{"formula": "Zr2AgAl", "sg": "I4/mmm", "xc": "r²SCAN", "volume-normalized absorption cross section of a small nanosphere in water (400–700 nm) [μm²/μm³]": 17, "volume-normalized absorption cross section of a small nanosphere in water (700–1350 nm) [μm²/μm³]": 7.1}